[r²SCAN+rVV10] CsLiCl2 in P4/nmm, tetragonal: min ω_opt(Γ) = 34 1/cm, highest optical phonon frequency for q → 0 including the nonanalytic term = 416 1/cm, average frequency of the IR-active modes = 111 1/cm